Compound	Space group	Theory	Result
CuCr4VS8	P3m1, #156	DFT-HSE06	calculated least direct gap 1.06 eV
CuSc3O5	P21/m, #11	DFT-r2SCAN	calculated least direct gap 2.59 eV
vanadium monoxide	Pmmn, #59	r2SCAN+U	calculated least direct gap 2.69 eV
CsHgBi	P21/m, #11	DFT-HSE06	calculated least direct gap 1.08 eV; calculated band gap with spin-orbit coupling 1.00 eV